Computed values

Compound  Case  Method  Remark  Result
O vacancy near the interface of m-HfO$_2$(001) on a-SiO$_2$  0.2 Å into the monoclinic HfO2 from interface 1, total charge 0, reaction: the O vacancy + H2 → 2 H on its cations  RPBE  one path at one site in one model; not checked against measurements  E$_{IS}$ − E(site⁰) − E(H$_2$, gas) 0.12 eV; transition-state energy, E$_{TS}$, with the bare neutral site and H$_2$ in the gas phase as the energy zero 1.17 eV; energy change from the isolated neutral site and gaseous H$_2$ to the final state -0.25 eV
regular Ga-O bond near the interface of amorphous SiO2 on β-Ga2O3(-201)  0.0 Å into the β-Ga2O3 from interface 1, total charge 0, reaction: Ga-O + H2 → Ga-H + H-O  HISS  one path at one site in one model; the bonds that change differ from those named; not checked against measurements  E$_{IS}$ − E(site⁰) − E(H$_2$, gas) 0.62 eV; transition-state energy, E$_{TS}$, with the bare neutral site and H$_2$ in the gas phase as the energy zero 0.67 eV; energy change from the isolated neutral site and gaseous H$_2$ to the final state -0.47 eV
O vacancy near an interface of the HfO$_2$/SiO$_2$/Si(001) stack  4.5 Å into the amorphous HfO2 from interface 2, the first interface of SiO2 with HfO2, total charge 0, reaction: the O vacancy + H2 → 2 H on its cations  DFT-r2SCAN  one path at one site in one model; not checked against measurements  E$_{IS}$ − E(site⁰) − E(H$_2$, gas) 0.11 eV; transition-state energy, E$_{TS}$, with the bare neutral site and H$_2$ in the gas phase as the energy zero 0.39 eV; energy change from the isolated neutral site and gaseous H$_2$ to the final state -1.54 eV
an O vacancy near the interface of amorphous Al2O3 on bixbyite In2O3(001)  2.4 Å into the bixbyite In2O3 from interface 1, total charge 0, reaction: the O vacancy + H2 → 2 H on its cations  DFT-HSE06  one path at one site in one model; not checked against measurements  E$_{IS}$ − E(site⁰) − E(H$_2$, gas) 1.48 eV; transition-state energy, E$_{TS}$, with the bare neutral site and H$_2$ in the gas phase as the energy zero 1.91 eV